DFT results

With r2SCAN+U, we obtain for TiTa2O6 (P42/mnm) a square root of the per-axis mean-square displacement (MSD) of Ti at 298 K of 0.066 Å, a square root of the per-axis mean-square displacement (MSD) of Ta at 298 K of 0.067 Å and a square root of the per-axis mean-square displacement (MSD) of O at 298 K of 0.078 Å. Calculations on BaZn3Sn4O12 (No. 204) with r²SCAN yield a specific heat capacity at constant volume cV (T = 298 K) of 0.394 J/(g K).